| Compound | Space group | Functional | Specific surface energy [J m⁻²] |
|---|---|---|---|
| triclinic Ag₂VCO₂F₆(1̄11) slab | P1̄ | DFT (r2SCAN) | 0.2 |